Calculated properties

With DFT (r2SCAN), we obtain for CrFe₄(010) surface [Fmmm] a surface energy σ of 2.27 J/m2.